Calculated properties

MoO6SiV2 (P1, No. 1) by r²SCAN+U -> dE_g/dP -8.2 meV/GPa, theoretical volume deformation potential of the band gap aV 1.80 eV, theoretical dE_g^dir/d ln V 1.54 eV, volume dependence of the magnetic moment, ∂ln m/∂ln V 0.47, bulk modulus B 221 GPa
Na3O3SV (R3c, No. 161) by r²SCAN -> effective mass of holes in the a–b plane 17 m_e, effective mass of holes in the c direction 2.5 m_e